With LAK with a full core hole on r²SCAN geometries, we obtain for an O atom (neighbours Ga at 1.87 Å (which has 4 O), In at 2.22 Å (6 O), In at 2.32 Å (6 O)) in In-Ga-Zn oxide (amorphous, 4:2:3 metal atomic ratio) (quenched sample no. 1, free of defects, convolved with a 1 eV broadening function, energies calibrated on the observed peak of ZnO) (remark: not checked against measurements; a learned potential made the glass) an O K-edge σ_abs at peak 1 of 2 of 1.06 Mb and a σ_abs at O K-edge peak 2 of 2 of 0.87 Mb.

Calculations on a F–Sn defect pair (F_O–Sn_Si) in low quartz (silica) (charge +1, C1 symmetry, atom: the defect's F, with 1 Si as neighbours) with r2SCAN yield a maximum eigenvalue of the atom's 3×3 on-site Hessian block (all other atoms frozen) of 33.2 eV/Å², an on-site force constant along the intermediate principal axis (all other atoms fixed) of 3.73 eV/Å² and a minimum principal value of the onsite force-constant tensor Φii (all other atoms clamped) of 3.39 eV/Å².

Calculations on zb-AlN:Zn,Si with Zn on 8.33% and Si on 8.33% of cation sites (stress-free, Al40Zn4Si4N48 SQS supercell, one configuration) with r²SCAN+rVV10 (remark: not checked against measurements) yield an energy relative to the wurtzite phase of 10.2 meV per formula unit.

Calculations on gaseous Si(NsBu2)⁻ (triplet, anion of: (di-sec-butylamido)silicon) with ωB97M-V//ωB97X-D3(BJ) (remark: the singlet is spin-contaminated, so the true gap may differ much; a ground state's spin is unsure) yield an electronic energy of the singlet state with respect to the triplet state of 0.05 eV.

With HSE06, we obtain for a Ge vacancy near the interface of pseudomorphic Si0.75Ge0.25 on Si(001) (3.4 Å into Si0.75Ge0.25 from interface no. 1, site having 2 Ge and 2 Si atoms as bonding partners) (remark: one site in one model) a net spin polarization N↑ − N↓ in charge state -1 of 1 μB, a minimum Si-Ge distance across the vacancy (q = -1) of 2.86 angstrom and a largest Hirshfeld-projected spin on any one atom, an Ge atom, charge state -1 of 0.40 μB.

Calculations on cobalt diantimonide (CoSb2) (Pnnm) (relaxed using the r2SCAN functional, c the shortest axis and b the longest) with r²SCAN+SOC yield a ballistic conductance per unit area across the (111) plane of 0.356 ×10¹⁵ S/m².

Calculations on the reaction acac* → CH3C(CH)O* + CH3CO* on Al/Co-terminated CoAl(110) (acac: acetylacetonate) with r²SCAN+rVV10//rev-vdW-DF2 (remark: the same calculation in rev-vdW-DF2 missed its lab check; the slab's lower magnetic state isn't used) yield an Ea from the adsorbed reactant of 0.81 eV.

Calculations on the F-transfer step from adsorbed RhF3 to the Rh(111) surface, RhF3* → RhF2* + F* with RPBE//rev-vdW-DF2 (remark: the saddle is mainly another motion than the bond's breaking) yield an Ea from the adsorbed reactant of 0.57 eV.

With r2SCAN, we obtain for interstitial N at the coincidence interface of C54 TiSi2(001) with Si-terminated 3C-SiC(111) (one solute per 0.59 nm² of interface, 3:7 surface-cell match, rotation angle 10.7°, SiC under 1.6% and 1% in-plane strain, a shortest, c longest) (remark: not checked against measurements; an idealized interface, with no sites tried inside the SiC) a most negative segregation energy from an interstitial site in bulk TiSi2 (negative if segregation is favoured) of -2.58 eV.

With LAK on r²SCAN geometries, we obtain for a Zn atom (bonded to 3 O and 1 H; to 3 O without the defect; 1.69 Å from the defect) at interstitial H (charge -1; as H on metal; nearest metals Zn at 1.7 Å, Zn at 1.7 Å, In at 2.5 Å, Ga at 3.0 Å and Zn at 3.2 Å) in In-Ga-Zn oxide (amorphous, 2:1:1 metal atomic ratio) (remark: such values missed their lab check; a learned potential made the glass; usually not the lowest form at this charge) a ⁶⁷Zn quadrupolar coupling constant C_Q of -18.4 MHz.

With LDA on r²SCAN+rVV10 geometries, we obtain for a free-standing (001) film of 2 cation layers cut from polar orthorhombic (Pca21) ZrO2 (polar axis c, with 1 × (F⁻ added on the positive face and O replaced by F on the negative face) per 27 Å² cell, faces named by its polarization as cut) (remark: not checked against measurements) a bulk energy of the parent phase with respect to monoclinic P21/c bulk of 40.1 meV per cation.

Calculations on diffusion of the Si self-interstitial in bulk C11b MoSi2 with RPBE (remark: not checked against measurements) yield a migration energy of 0.38 eV.

With r²SCAN+rVV10, we obtain for Zn/Ti co-substituted wurtzite AlN with cation-site fractions of 16.7% Zn and 16.7% Ti (stress-free, Al32Zn8Ti8N48 SQS supercell, one configuration) (remark: this method missed its lab check) a thickness-extensional coupling factor squared, k_t² of 7.4 %.

Calculations on the gas-phase reaction Zr(N(CH3)2)4 + Si(NH2)4 → Zr(NHSi(NH2)3)(N(CH3)2)3 + HN(CH3)2 (second reactant: a molecular model of an amino group; surface modeled: silicon nitride) with transition-state theory with Eckart tunneling on PBE0-D3(BJ)//ωB97X-D3(BJ) (remark: not checked against measurements; another of the model's groups binds in the highest saddle, which may lie too low; overstated, as the saddle lies below the reactants) yield a common logarithm of the high-pressure limiting rate coefficient in cm³ molecule⁻¹ s⁻¹ at 100 °C of -14.1, a common logarithm of the high-pressure limiting rate coefficient in cm³ molecule⁻¹ s⁻¹ at 200 °C of -14.5, a common logarithm of the high-pressure limiting rate coefficient in cm³ molecule⁻¹ s⁻¹ at 300 °C of -14.8 and a common logarithm of the high-pressure limiting rate coefficient in cm³ molecule⁻¹ s⁻¹ at 400 °C of -14.9.

Calculations on a surface Ti atom (bonded to 7 Si, and to N of the adsorbate; level with the adsorbate-free surface's top heavy atom) beside intact adsorbed aniline on bare C54-TiSi2(001) (coverage 0.64 per nm²) with r²SCAN ΔSCF on r²SCAN+rVV10 geometries (remark: its lab check passed, but had no case like this; the thin slab distorts; the surface is metastable, as it has a lower form; its calibration, in a metal, may not carry over; a bond of the surface opens) yield an EB(Ti 2p3/2) (EF = 0, calibrated to one experimental line) of 453.92 eV.

With ωB97M-V//ωB97X-D3(BJ), we obtain for gaseous CoHF (name: fluorohydridocobalt) (remark: not checked against measurements) a VIE of 11.22 eV, an EA (vertical) of 1.60 eV, an adiabatic electron affinity of 1.65 eV and a VDE of the anion of 1.71 eV.

Calculations on BH2OC(CF3)(CHC(CF3)(O))(a) → BHOC(CF3)(CHC(CF3)(O))(a) + H(a) on copper(111) with harmonic transition-state theory on optB88-vdW//rev-vdW-DF2 (remark: the same calculation in rev-vdW-DF2 missed its lab check on barriers) yield a log₁₀ of the forward rate constant kf (s⁻¹) at 200 °C of 10.1, a log₁₀ of the forward rate constant kf (s⁻¹) at 300 °C of 10.7, a log₁₀ of the forward rate constant kf (s⁻¹) at 400 °C of 11.1, a log10 of the backward rate constant in site⁻¹ s⁻¹ at 300 °C and unit coverages of 10.8 and a common logarithm of the reaction probability per molecule striking the surface from the gas at 300 °C of -4.7.

With DD-RSH-CAM, we obtain for Ru on the Ti site in anatase (titanium dioxide) a lowest stable charge state of -2 e.

With r2SCAN, we obtain for an interstitial Sb atom in A-lanthanum oxide (at the lowest point of the migration energy curve) (remark: not checked against measurements) an algebraically smallest eigenvalue of Pij, the elastic dipole tensor, in the -1 charge state with EF at the valence-band edge (positive if the crystal expands) of 21.2 eV, a middle principal elastic dipole moment at charge -1, Fermi level at VBM (sign convention: positive expands the crystal) of 26.2 eV and a highest elastic dipole principal value for the defect with charge -1, Fermi level at the top of the valence band (expansion positive) of 48.2 eV.

With r²SCAN-D4//ωB97X-D3(BJ), we obtain for the process AuS(g) + e⁻ → Au(g) + S⁺(g) + 2e⁻ (remark: not checked against measurements; includes a large, rough spin-orbit shift) a thermodynamic energy threshold E_thr at 0 K of 13.41 eV.

With HSE06 on r²SCAN geometries, we obtain for a Ga atom (bonded to 4 O; 3.94 Å from the defect) at an O vacancy holding one H (charge +1; as H on metal; the missing O was bonded to 4 In; nearest metals In at 2.0 Å, In at 2.4 Å, In at 2.5 Å, In at 2.6 Å and In at 3.2 Å) in amorphous In-Ga oxide (In:Ga = 3:1) (remark: such values missed their lab check; a learned potential made the glass) a C_Q(⁷¹Ga) of -16.6 MHz.

Calculations on Zn/Zr co-substituted wurtzite AlN with cation-site fractions of 12.5% Zn and 12.5% Zr (zero stress, single Al36Zn6Zr6N48 SQS, lowest-energy unconstrained switching path found, 48 f.u. reversed) with HSE06 on r²SCAN+rVV10 geometries yield a calculated band gap (at the transition state) of 2.8 eV.

Calculations on aqueous [Cr(C5H7O2)(H2O)4]²⁺ (octahedral, quartet, ligand bound by 2 carbonyl O; ligand, in any protonation state: acetylacetonate) with B3LYP-D4/C-PCM with 12 explicit outer waters yield a mean bond length from Cr to the ligand's carbonyl O of 1.942 Å, an average Cr–OH₂ bond length of 2.011 angstrom, a number of H-bonds donated to outer-shell waters of 8 and a number of H-bonds accepted from outer-shell waters of 2.

With r²SCAN + Kubo-Greenwood on PBEsol geometries, we obtain for a random distribution of interstitial carbon in iridium (Ir) (Fm-3m) (2.9 defects per 100 lattice sites, static lattice, directionally averaged) (remark: not checked against measurements; spin-orbit coupling, which is left out, would probably raise it) an electrical resistivity in the T → 0 limit of 6.2 μΩ cm and a ρ_res/c (c = defect concentration) of 2.1 μΩ cm per % of sites.

With scalar-relativistic Hartree-Fock, we obtain for an isolated pair of neutral Zn and Os atoms (lowest electronic state found, relative to the separate atoms) (remark: not checked against measurements; lacks spin-orbit coupling, which matters here) an interaction energy at a separation of 1 Å of 168.0 eV, an interaction energy at a separation of 1.1 Å of 106.9 eV, an interaction energy at a separation of 1.2 Å of 69.39 eV, an interaction energy at a separation of 1.3 Å of 46.17 eV, an interaction energy at a separation of 1.4 Å of 31.33 eV and an interaction energy at a separation of 1.5 Å of 21.00 eV.

Calculations on the gas-phase dissociative electron attachment e⁻ + IrMe(CO)4 → Ir(CO)4⁻ + CH3 with PBE0-D3(BJ)//ωB97X-D3(BJ) (remark: not checked against measurements) yield a thermodynamic energy threshold E_thr at 0 K of -0.70 eV.

With B2GP-PLYP-D3(BJ)//ωB97X-D3(BJ), we obtain for the gas-phase ion-pair formation e⁻ + Co(allyl)(CO) → Co(CO)⁺ + allyl⁻ + e⁻ (remark: not checked against measurements) a thermodynamic energy threshold E_thr at 0 K of 9.10 eV.

With ωB97X-D3(BJ), we obtain for the gas-phase reaction HfCl4 + HOSiH2OSiH2OH → Hf(OSiH2OSiH2OH)Cl3 + HCl (second reactant: a molecular model of a pair of neighbouring silanols; surface modeled: silica) (remark: the new group bends back onto the metal, which a surface may not allow) a r(Hf–O) for the bond formed in the first product of 1.93 angstrom, a Mayer bond order (MBO) of the newly formed Hf–O bond in the first product of 1.04 and a Hf Hirshfeld charge (first product) of 0.69 e.

Calculations on Mn substituting for Al at the (211) twin boundary in θ-CuAl2 (areal solute density 2.71 atoms/nm²) with LDA (remark: may include another fault beside the boundary) yield a local magnetic moment on the Mn solute of 2.97 μB.

With ωB97M-V/C-PCM//B3LYP-D4, we obtain for NH3-assisted hydrolysis of the W–O bond in the WO3 cluster model WO2(OH)-OWO2OH in aqueous solution (hydrolysis reaction, 3 additional explicit waters, etchant concentration 1 mol/L) (remark: this method missed its lab check; the change with temperature is unreliable; the metal has fewer neighbors than in many solids, so may react far more easily than its film; the metal may hold too few waters; ωB97M-V's barriers on metals are below measured ones; forms with a further bridge, which can be much lower, were left out) a decadic logarithm of the Eyring–Polanyi rate per bond in s⁻¹ at 80 °C with etchant at 1 mol dm⁻³ of 3.7.

With r²SCAN+rVV10, we obtain for Ca/Ge co-substituted wurtzite GaN with cation-site fractions of 25% Ca and 25% Ge (stress-free, Ga24Ca12Ge12N48 SQS supercell, one configuration) (remark: not checked against measurements) a unit-cell dimension a of 3.322 angstrom and a c lattice parameter of 5.277 angstrom.

Calculations on the etch step (*Si)(*SiH)2SiF + H2O(g) → (*SiH)2SiF(OH) + *SiH (H2O breaking the Si-Si back bond) on hydrogen-terminated silicon (110) with one Si-H bond per top-layer atom (simulation box with 1.25 nm² in-plane area) with rev-vdW-DF2//r²SCAN+rVV10 (remark: r2SCAN+rVV10 missed its lab check on barriers; a higher saddle may lie on the way) yield an energy barrier from the adsorbed reactants to the transition state of 1.24 eV, a transition state energy ETS referenced to the free reactants of 1.02 eV and a reverse barrier of 1.52 eV.